First-principles data

[GGA-PBEsol] ScAg2Zn (P4mm), (110) surface, 7.0 Å film: work function = 3.9 eV
[HLE17] Sr8PtBi5 (I-4): density of states within about 0.4 eV of the Fermi level = 0.583 states/eV per atom
[rVV10] ordered Hf0.8Zr0.2S0.2Te1.8 (Cm): calculated band gap = 0.0 eV
[SevenNet-0 (machine-learned potential)] BeSiP2 (Pmn2_1): shear modulus (Hill average) = 21.41 GPa, Young's modulus (Hill average) = 58.88 GPa, Poisson's ratio (Hill average) = 0.375, longitudinal speed of sound in a polycrystal = 6.591 km/s, transverse speed of sound in a polycrystal = 2.949 km/s, elastic Debye temperature = 387.5 K
[vdW-DF-C09] SiSn (Cm), Bi substituting for Sn (site 5 of 5), 1 in 15 (remark: doubtful: it includes the strain energy of another functional's geometry): substitution energy = 0.9 eV
[GGA-PBEsol] Cu5Ag2 (R-3m), (11-20) face, film 6.7 angstroms in thickness (remark: doubtful): density of states within about 0.2 eV of the Fermi level = 0.331 states/eV per atom
[DFT-LDA] Pb7Se6Te (R-3m), neutral V_Pb (site 3 of 4), simulation box of 42 atoms: calculated widest gap near the Fermi level = 0.539 eV, calculated gap between filled and empty levels = 0.000 eV
[GGA-PBEsol] BiLa4As2 (P2_1/m): density of states within about 0.4 eV of the Fermi level = 0.763 states/eV per atom
[GGA-PBEsol] Al4FeMn3 (P4/mmm), Zn_Fe, 1-in-4 replacement: density of states within about 0.4 eV of the Fermi level = 0.699 states/eV per atom, spin polarisation near the Fermi level = -30.32 %, net spin moment of the cell = 26.69 μB, largest spin moment on one atom = 2.290 μB
[PET-OMat-S (machine-learned potential)] TiPt3NiSi3 (Cmm2): energy of formation = -0.6 eV per atom
[r2SCAN+D3(BJ)-ATM] In2NP (P3m1), As_N (site 1 of 3), 1-in-9 replacement: calculated gap between filled and empty levels = 0.000 eV
[HSE] Cs2PoCl2Br4 (I4/mmm), S_Br, 1-in-16 replacement: lattice constant a = 7.862 Å, lattice constant c = 11.30 Å, mean distance from the doped site to its nearest neighbour = 2.571 Å, change in volume per atom = -0.028 %
[r²SCAN] GeSiN2O (Cc), Ga_Si, Ga doping level: 25%: lattice constant a = 9.292 Å, lattice constant b = 5.654 Å, lattice constant c = 5.066 Å, mean distance from the doped site to its 4 nearest neighbours = 1.877 Å, change in volume per atom = 3.885 %
[HSE] CrB-type SrGe (Cmcm), (001) surface, 6.2 Å film: density of states within about 0.2 eV of the Fermi level = 1.021 states/eV per atom
[GGA-PBEsol] ordered Ga0.2Al0.8As0.6Sb0.4 (I-4m2): elastic constant C13 = 46.82 GPa, elastic constant C33 = 95.02 GPa, elastic constant C44 = 43.68 GPa, Poisson's ratio (Hill average) = 0.267, Vickers hardness (empirical estimate) = 5.242 GPa, longitudinal speed of sound in a polycrystal = 5.066 km/s
[DFT-LDA] MoFe2Al (Fm-3m), (110) surface, 4.1 Å film (remark: not the ground state): spin polarisation near the Fermi level = -19.16 %, largest spin moment on one atom = 0.651 μB